{"compound": "Ta–O bond-breaking reaction of the Ta2O5 model cluster TaO(OH)2-OTaO(OH)2 with AcOH in water", "system": "3 further explicit waters, etchant at 1 mol/L, a path on which the metal first binds the new group", "method": "LC-ωPBE-D3(BJ)/SMD//B3LYP-D4", "remark": "this method missed its lab check; includes the metal's uptake of water; the metal may hold too few waters; forms with a further bridge, which can be much lower, were left out", "ΔG‡ of TS4 (Ta–O bond scission) measured from the separated reactants at 25 °C [kJ/mol]": -53.3, "ΔG of the product complex vs. separated reactants (25 °C) [kJ/mol]": -69.7}
{"compound": "InN in the P63mc structure containing 4.5×10²⁰ sulfur impurities per cubic centimeter on 1.39% of the nitrogen lattice positions", "system": "periodic array of neutral dopants, at the undoped r2SCAN lattice, no spin-orbit coupling", "method": "r²SCAN", "remark": "not checked against measurements", "doped-to-undoped band velocity ratio at the Fermi surface, corrected for supercell band folding": 1, "unfolded-band spectral weight at k_F [%]": 99, "S character of the band at the Fermi surface [%]": 0.5, "projected weight of the undoped band on the atom to be replaced, at the Fermi surface [%]": 0.8}
{"compound": "the reaction Ru(Me-amd)2(CO)2* → Ru(CH3NC(CH3)NCH2)(Me-amd)(CO)2* + H* on Ru(0001) precovered with 7.5 O per nm²", "system": "1.59 nm² cell, Me-amd: N,N'-dimethylacetamidinate", "method": "harmonic transition-state theory on RPBE//rev-vdW-DF2", "remark": "may be too fast, as any rise to the separated fragments isn't counted; the reactant is unbound in this method, so this means little", "log10 k_fwd (s⁻¹) at 200 °C": 8.4, "log10 k_fwd (s⁻¹) at 300 °C": 9.2, "log10 k_fwd (s⁻¹) at 400 °C": 9.7}
{"compound": "H at an interstitial site in amorphous In-W-Zn oxide (In:W:Zn = 3:1:2 at. ratio)", "system": "155-atom sample no. 1", "method": "HISS", "remark": "a learned potential made the glass; not checked against measurements", "thermodynamic transition level (+1/-1) below E_C (most favorable site per charge state, only hydride configurations at q = -1) [eV]": 0.09, "+1/-1 transition level depth below the conduction band edge, from the global-minimum site of each charge state [eV]": 0.19}
{"compound": "amorphous In-Zn oxide (In:Zn = 1:3)", "system": "O atom (of a hydroxyl; neighbours Zn at 2.06 Å (which has 4 O), In at 2.16 Å (5 O), In at 2.30 Å (6 O); H at 1.019 Å; 1.02 Å from the defect) at interstitial H (charge +1; as a hydroxyl; nearest metals Zn at 2.3 Å, Zn at 2.4 Å, In at 2.6 Å, In at 2.8 Å and In at 2.9 Å)", "method": "r²SCAN", "remark": "such values missed their lab check; a learned potential made the glass; the sign means little, as η is near 1", "C_Q(¹⁷O) [MHz]": -3.32, "quadrupolar asymmetry": 0.88}
{"compound": "MoCl5 on silicon-terminated tetragonal MoSi2(112) with a pre-existing CH3 coverage of 6.5 per nm²", "system": "1.24 nm² cell", "method": "r2SCAN+rVV10//rev-vdW-DF2", "remark": "the same calculation in rev-vdW-DF2 missed its lab check on clean surfaces; the surface itself rearranges; includes a transfer of charge that depends on the cell, and is probably overstated; it may split as it lands; an adsorbed state may be short-lived; the layer has a lower arrangement that the search missed; may include a further rebuilding of the surface; it binds differently on the clean surface", "adsorption energy difference from the bare surface (positive if weaker) [eV]": 2.06}
{"compound": "GaAl3P4", "space_group": "P-43m", "system": "Bi on Al's site, an ordered alloy", "method": "r2SCAN with HSE06 band edges", "ZPL energy for hole capture by the 0 charge state [eV]": 1.30, "E_rel (h⁺ capture at q = 0) [eV]": 0.13, "average vibrational quantum for hole capture by a center of charge 0 [meV]": 41, "lower limit on the Huang–Rhys factor for hole capture by a center of charge 0": 3.2, "classical barrier height E_b for nonradiative h⁺ capture at q = 0 [eV]": 2.59, "full width at half maximum of the emission band at 300 K for hole capture at charge 0 [eV]": 0.21}
{"compound": "clean Ag(111) single-crystal surface", "system": "ordered monolayer of the phosphonic acid C6H7O3P (R-PO(OH)2 → RPO3* + H2, R = phenyl), 3.47 molecules per nm², 1 per cell", "method": "optB88-vdW on rev-vdW-DF2 geometries", "remark": "this kind of calculation missed its lab check; such changes were mostly too negative; noisy by about 0.05 eV", "WF shift vs. uncoated substrate [eV]": 0.02}